Calculated properties

According to MACE-MPA-0 (machine-learned potential), Pb6C5 (C2/m) has a lowest optical phonon at the zone centre (negative if imaginary) of 43.51 cm⁻¹.
At the r2SCAN+rVV10 level, an atomically thin sheet of GeBiSbTe₄ (biaxial in-plane strain ε = -1%) (remark: doubtful) shows an electron affinity of 4.15 eV.